DFT results

Within PBEsol on HSE06 geometries, Cd on a lattice site (Cd_Si) in Si-I (charge 0, spin 1, about C3v symmetry, nucleus: Si with 3 Si at 2.33 Å and 1 Cd at 2.47 Å, 4.18 Å from the atom with the most spin) (remark: the ground state is unsure; rough, as it's sensitive to the k-mesh; the isotropic part lacks core polarization) is found to have an isotropic ²⁹Si hyperfine coupling a of 5.93 MHz and an axial ²⁹Si hyperfine coupling b (A∥ = a + 2b) of 0.77 MHz.
The vacancy-P pair (V_Si–P_Si) in 4H-SiC (4H polytype, charge -1, spin 1, on the hexagonal site of Si and the quasi-cubic site of Si, about Cs symmetry, nucleus: Si with 4 C at 1.83 to 1.90 Å, 1.83 Å from the atom with the most spin, mean of 2 alike) was studied in DD-PBE0 on HSE06 geometries (remark: the isotropic part lacks core polarization), where its isotropic ²⁹Si hyperfine coupling a equals 13.4 MHz and its axial ²⁹Si hyperfine coupling b (A∥ = a + 2b) equals 0.22 MHz.
A P-for-N substitution (P_N) in beta-Si₃N₄ (charge -1, spin 1/2, on the N site with 3 Si at a mean 1.74 Å, about C1 symmetry, nucleus: Si with 4 N at 1.73 to 1.75 Å, 3.16 Å from the atom with the most spin) was studied in PBEsol on HSE06 geometries (remark: this charge is never the stable one; the isotropic part lacks core polarization), where its isotropic ²⁹Si hyperfine coupling a equals -100 MHz and its axial ²⁹Si hyperfine coupling b (A∥ = a + 2b) equals -3.63 MHz.
Within r2SCAN on HSE06 geometries, the Ga-C pair (Ga_Si–C_O) in alpha-quartz SiO₂ in P3₂21 (charge 0, spin 1/2, about C1 symmetry, nucleus: Si with 3 O at 1.61 to 1.62 Å and 1 C at 1.83 Å, 1.83 Å from the atom with the most spin) (remark: the isotropic part lacks core polarization) is found to have an isotropic ²⁹Si hyperfine coupling a of 51.7 MHz and an axial ²⁹Si hyperfine coupling b (A∥ = a + 2b) of -3.43 MHz.
Within r2SCAN on HSE06 geometries, F at an interstitial site (Fᵢ) in zinc-blende SiGe in F4̄3m (an ordered alloy, charge 0, spin 1/2, about Cs symmetry, nucleus: Si with 4 Ge at 2.40 to 2.41 Å, 5.99 Å from the atom with the most spin, mean of 6 alike) (remark: this charge is never the stable one; the isotropic part lacks core polarization) is found to have an isotropic ²⁹Si hyperfine coupling a of -12.1 MHz and an axial ²⁹Si hyperfine coupling b (A∥ = a + 2b) of -0.62 MHz.
A Si monovacancy (V_Si) in hafnon (HfSiO₄) (charge 0, spin 1, about C1 symmetry, nucleus: Si with 4 O at 1.62 to 1.64 Å, 3.08 Å from the atom with the most spin) was studied in DFT-HSE06 (remark: a lower, rearranged state exists; the state is in doubt; the isotropic part lacks core polarization), where its isotropic ²⁹Si hyperfine coupling a equals 0.41 MHz and its axial ²⁹Si hyperfine coupling b (A∥ = a + 2b) equals -0.41 MHz.
Within DFT-HSE06, the vacancy-O pair (V_N–O_N) in sinoite (Si₂N₂O) (charge -1, spin 1/2, about C1 symmetry, nucleus: Si with 1 O at 1.65 Å, 2 N at 1.75 to 1.77 Å and 1 Si at 2.25 Å, 2.25 Å from the atom with the most spin) (remark: the isotropic part lacks core polarization) is found to have an isotropic ²⁹Si hyperfine coupling a of 23.5 MHz and an axial ²⁹Si hyperfine coupling b (A∥ = a + 2b) of -2.98 MHz.